Computed values

| compound | system | functional | remark | ΔZPE of reaction [eV] |
|---|---|---|---|---|
| otherwise bare Si(001)-(2×1) | reaction Ge2H5* → GeH2* + GeH3* (decomposition of an adsorbed fragment; the group's GeH3 moves to a surface Si atom that is bonded to its site, and its Ge atom bonds to a surface Si atom that is bonded to its site) at neighbouring atoms of two dimers in one row (Si-Ge2H5 and Si-H), surface cell area 2.36 nm² | r2SCAN+rVV10 | a state with two lone dangling bonds may have a lower, spin-polarized form | 0.01 |
| otherwise bare Si(001)-(2×1) | reaction BH2* → BH* + H* (decomposition of an adsorbed fragment; the group's H moves to a surface Si atom that is three or more bonds from its site, and its B atom bonds to a surface Si atom that is two bonds from its site) at the two atoms of one dimer (Si-BH2 and Ge-H), surface cell area 2.36 nm² | r2SCAN+rVV10 | the starting surface may have a lower form | -0.01 |